First-principles data

Crystal & Space group & System & Method & Remark & Result \\
\hline
Gd2CF2 & P-3m1 & - & DFT-r2SCAN & - & heat of formation -2.59 eV per atom \\
Y3BiO7 & P-1 & electrons as charge carriers & r2SCAN with spin–orbit coupling & - & absolute Seebeck coefficient S(T = 300 K) at doping level N = 1e+18 cm⁻³ -464 μV/K; absolute Seebeck coefficient S(T = 300 K) at doping level N = 1e+19 cm⁻³ -270 μV/K; absolute Seebeck coefficient S(T = 300 K) at doping level N = 1e+20 cm⁻³ -106 μV/K; absolute Seebeck coefficient S(T = 300 K) at doping level N = 1e+21 cm⁻³ -28 μV/K \\
LiLa4CuO8 & Cmmm & electrons as charge carriers & HSE06 with spin–orbit coupling & - & absolute Seebeck coefficient S(T = 900 K) at doping level N = 1e+18 cm⁻³ -758 μV/K; absolute Seebeck coefficient S(T = 900 K) at doping level N = 1e+19 cm⁻³ -560 μV/K; absolute Seebeck coefficient S(T = 900 K) at doping level N = 1e+20 cm⁻³ -361 μV/K; absolute Seebeck coefficient S(T = 900 K) at doping level N = 1e+21 cm⁻³ -162 μV/K \\
CuInZrS3 & Cmcm & - & r2SCAN with spin–orbit coupling & The undoped crystal's own electrons and holes change the coefficient by 10 μV/K or more up to 10¹⁸ per cm³ at 600 K and up to 10¹⁹ at 900 K, and the second set's often at heavier doping and lower temperature too. Those values hang on the gap, and on giving electrons and holes the same relaxation time. r2SCAN usually makes a gap too narrow. HSE06 gives these bands a gap of 1.14 eV & intrinsic a-axis conductivity per unit relaxation time (σa/τ) at T = 600 K 0.014 ×10¹⁸ per Ω m s; intrinsic a-axis conductivity per unit relaxation time (σa/τ) at T = 900 K 0.27 ×10¹⁸ per Ω m s; σb/τ (undoped, 600 K) 0.0072 ×10¹⁸ per Ω m s; σb/τ (undoped, 900 K) 0.11 ×10¹⁸ per Ω m s; ratio of c-axis electrical conductivity to relaxation time at 600 K without doping 0.0084 ×10¹⁸ per Ω m s; ratio of c-axis electrical conductivity to relaxation time at 900 K without doping 0.14 ×10¹⁸ per Ω m s \\
PrAuIn & P-62m & - & DFT-r2SCAN & - & intrinsic resistivity at 300 K 49.0 μΩ-cm \\
Ba2CoSi2O7 & C2/c & at 600 K & r2SCAN+U & - & wavenumber below which modes carry 50% of the heat in a polycrystal with 100 nm grains 54 1/cm; wavenumber below which modes carry 90% of the heat in a polycrystal with 100 nm grains 304 1/cm \\
GeSiS3 & P2_1/c & - & r2SCAN+rVV10 & - & per cent change in a-axis length for a unit-cell volume change of 1 per cent 0.39; per cent change in b-axis length for a unit-cell volume change of 1 per cent 0.53; percentage change in lattice constant c for a volume change of 1% 0.10 \\
CsRb2Au3Sb2 & R-3m & - & r2SCAN+rVV10 & - & vibrational contribution to the free energy at 50 K 11 meV per atom; vibrational contribution to the free energy at 100 K -1 meV per atom; vibrational contribution to the free energy at 200 K -41 meV per atom; vibrational contribution to the free energy at 298 K -92 meV per atom; vibrational contribution to the free energy at 600 K -295 meV per atom; vibrational contribution to the free energy at 1000 K -624 meV per atom \\
FeGeSe & P2_1/c & - & r2SCAN with spin–orbit coupling & The undoped crystal's own electrons and holes change the coefficient by 10 μV/K or more up to 10²⁰ per cm³ at 600 K and up to 10²⁰ at 900 K, and the second set's often at heavier doping and lower temperature too. Those values, of which some even have their sign reversed, hang on the gap, and on giving electrons and holes the same relaxation time. r2SCAN usually makes a gap too narrow & σ/τ (undoped, best-conducting axis, 300 K) 0.00053 ×10¹⁸ per Ω m s; σ/τ (undoped, best-conducting axis, 600 K) 0.16 ×10¹⁸ per Ω m s; σ/τ (undoped, best-conducting axis, 900 K) 1.2 ×10¹⁸ per Ω m s; second-largest eigenvalue of the σ/τ tensor at zero doping and 300 K 0.00042 ×10¹⁸ per Ω m s; second-largest eigenvalue of the σ/τ tensor at zero doping and 600 K 0.15 ×10¹⁸ per Ω m s; second-largest eigenvalue of the σ/τ tensor at zero doping and 900 K 1.1 ×10¹⁸ per Ω m s \\
Cs2AgI3 & Pnma & - & DFT-HSE06 & - & high-frequency dielectric constant 3.27; RI 1.81; birefringence Δn 0.026; reflectance in the transparent region below the gap 0.083; electronic contribution to the polarizability 27.8 Å³ per formula unit \\
Heusler Ni2TaGa & - & at 300 K & DFT-r2SCAN & - & 100 × F_cubic/F_harmonic at classical thermal displacements 18; 100 × τ_4ph⁻¹/τ_total⁻¹ for heat-carrying modes 20; 100 × κC/(κP + κC) 17 \\
La3Cu3Sb4 & I-43d & Cu 2p3/2 photoelectron line & DFT-HSE06 & - & binding energy relative to the valence band maximum 930.83 eV \\